Simulation summary

As$_{5}$B$_{2}$Ga$_{2}$In [R3m, No. 160] (under 6 GPa) was studied in PET-OMat-S (machine-learned potential) (remark: without LO-TO splitting), where its highest zone-center phonon frequency equals 646 cm⁻¹.